formula	space group	case	functional	remark	result	expt.
monoclinic AgHf	P2<sub>1</sub>/m	on the lattice of HfPd	WC	-	density of states within about 0.2 eV of the Fermi energy 0.982 states/eV per atom; ⟨v<sub>F</sub>⟩ 2.656 10⁵ m/s	-
HfIrGa5	P4/mmm	-	LDA	-	density of states within about 0.2 eV of the Fermi energy 0.375 states/eV per atom	-
VPt3	Pm-3m	-	r2SCAN	-	density of states within about 0.2 eV of the Fermi energy 0.908 states/eV per atom; ⟨v<sub>F</sub>⟩ 3.162 10⁵ m/s; spin polarisation near the Fermi level 57.87 %; maximum local spin moment 1.752 μ_B	VPt3 (phase not stated): ordered moment = 1 μB (for V, 1.7 K, atomically ordered)
orthorhombic Sn<sub>3</sub>InMo<sub>2</sub>	Fmm2	-	rSCAN	-	density of states within about 0.2 eV of the Fermi energy 0.585 states/eV per atom	-
tetragonal CoIrYSi<sub>2</sub>	I-4m2	-	optPBE-vdW	-	density of states within about 0.2 eV of the Fermi energy 0.451 states/eV per atom	-
tetragonal Al<sub>2</sub>InRe	I4/mmm	-	LDA	-	density of states within about 0.2 eV of the Fermi energy 0.469 states/eV per atom; ⟨v<sub>F</sub>⟩ 3.723 10⁵ m/s	-
cubic Ni<sub>4</sub>AgW	F-43m	-	mBEEF	-	density of states within about 0.2 eV of the Fermi energy 0.945 states/eV per atom	-
orthorhombic Nb<sub>2</sub>Ta<sub>2</sub>CN<sub>3</sub>	Amm2	-	HSE06	-	density of states within about 0.2 eV of the Fermi energy 0.353 states/eV per atom	-
NbTiN2	Pmc21	on the lattice of NbMoN2	r2SCAN+D3(BJ)+SOC	-	density of states within about 0.2 eV of the Fermi energy 0.596 states/eV per atom	-
tetragonal CdGeBi<sub>2</sub>	I-42d	-	MS-PBEl	-	density of states within about 0.2 eV of the Fermi energy 0.131 states/eV per atom	-
hexagonal PdLaP	P6<sub>3</sub>/mmc	-	PBEsol+SOC	-	density of states within about 0.2 eV of the Fermi energy 0.356 states/eV per atom	-
rhombohedral ordered Sn<sub>2.5</sub>Ge<sub>1.5</sub>C	R3m	at 4 GPa	PBEsol	-	density of states within about 0.2 eV of the Fermi energy 0.178 states/eV per atom	-
alpha-IrV	Cmmm	+2.4% uniaxial strain along [010]	r2SCAN	-	density of states within about 0.2 eV of the Fermi energy 0.527 states/eV per atom; ⟨v<sub>F</sub>⟩ 3.048 10⁵ m/s; strain energy 7.049 meV per atom; σ (uniaxial, tension positive) 6.840 GPa	-
Ti2Cu2Si2AsP	P4mm	-	HSE06	-	density of states within about 0.2 eV of the Fermi energy 0.205 states/eV per atom; G<sub>H</sub> 88.97 GPa; Hill-averaged Young's modulus 220.5 GPa; elastic stiffness constant C<sub>11</sub> 276.7 GPa; elastic stiffness constant C<sub>12</sub> 103.0 GPa; elastic stiffness constant C<sub>13</sub> 82.64 GPa	-
Ta3NbCr2	P4/mmm	on the lattice of Ta3NbMo2	r2SCAN	-	density of states within about 0.2 eV of the Fermi energy 1.192 states/eV per atom	-
L10 CuAu	P4/mmm	-2.4% uniaxial strain along [001], other dimensions held	PBEsol	-	density of states within about 0.2 eV of the Fermi energy 0.290 states/eV per atom	-
WNi4	I4/m	-	AM05	-	density of states within about 0.2 eV of the Fermi energy 0.917 states/eV per atom	-
YCuZn5	P4/mmm	-	HSE06	-	density of states within about 0.2 eV of the Fermi energy 0.492 states/eV per atom	-
NiCu	Pm-3m	-	mTASK	-	density of states within about 0.2 eV of the Fermi energy 1.331 states/eV per atom; ⟨v<sub>F</sub>⟩ 2.159 10⁵ m/s; spin polarisation near the Fermi level -82.73 %; maximum local spin moment 0.414 μ_B	-
FeB2	P63/mmc	-	HSE06	-	density of states within about 0.2 eV of the Fermi energy 0.166 states/eV per atom	-
cubic PdGe	P2<sub>1</sub>3	at 5 GPa	HSE12s	-	density of states within about 0.2 eV of the Fermi energy 0.246 states/eV per atom	-
rhombohedral ordered Sn<sub>0.4</sub>Si<sub>0.6</sub>	R3m	on the lattice of Ge2Si3	r2SCAN	-	density of states within about 0.2 eV of the Fermi energy 0.072 states/eV per atom	-
cubic Ru<sub>4</sub>CrV<sub>3</sub>	Im-3m	-	r2SCAN	-	density of states within about 0.2 eV of the Fermi energy 0.808 states/eV per atom; spin polarisation near the Fermi level 65.49 %; maximum local spin moment 2.967 μ_B	-
cubic ZnNaCs<sub>2</sub>F<sub>6</sub>	Fm-3m	-	rMS-RPBEl	doubtful: the average over energy may be far from the value at the Fermi level itself, and can even change the other way	density of states within about 0.2 eV of the Fermi energy 0.998 states/eV per atom	-
tetragonal AlAuNb	I4mm	-	HSE12s	-	density of states within about 0.2 eV of the Fermi energy 0.445 states/eV per atom; ⟨v<sub>F</sub>⟩ 4.622 10⁵ m/s	-
RhPt	I41/amd	-	r2SCAN+D3(BJ)	-	density of states within about 0.2 eV of the Fermi energy 1.621 states/eV per atom; ⟨v<sub>F</sub>⟩ 3.870 10⁵ m/s	-
tetragonal AgAu<sub>5</sub>	P4/mmm	-	HSE06	-	density of states within about 0.2 eV of the Fermi energy 0.252 states/eV per atom	-
orthorhombic InGaNAs	Pmn2<sub>1</sub>	-3% biaxial strain in the (001) plane, other dimensions held	MS1	-	density of states within about 0.2 eV of the Fermi energy 0.018 states/eV per atom; strain energy 22.60 meV per atom; mean in-plane stress σ<sub>∥</sub> (positive = tensile) -6.711 GPa	-
cubic SnCu<sub>6</sub>Sb	Fm-3m	-	TPSS	-	density of states within about 0.2 eV of the Fermi energy 0.264 states/eV per atom	-
hexagonal GaZr<sub>4</sub>GeC<sub>2</sub>	P-6m2	-	AM05	-	density of states within about 0.2 eV of the Fermi energy 0.333 states/eV per atom	-
SrCuIn	C2/m	on the lattice of SrAgIn	r2SCAN	-	density of states within about 0.2 eV of the Fermi energy 0.514 states/eV per atom; direction-averaged Drude plasma frequency 3.446 eV; orientation-averaged ρλ product 23.61 10⁻¹⁶ Ω m²	-
cubic TiHf<sub>3</sub>CN<sub>3</sub>	Pm-3m	on the lattice of Hf3ZrCN3	r2SCAN+SOC	-	density of states within about 0.2 eV of the Fermi energy 0.378 states/eV per atom	-